Within DFT (PBEsol), V5Ru (P4/mmm) is found to have a volume per atom of 13.0 A^3/atom.